Ge4SeTe3 [R3m] by DFT-PBEsol => atomic volume 25.4 Å3/atom
CsCl-type AlY by DFT (LDA) => E_form -0.46 eV/atom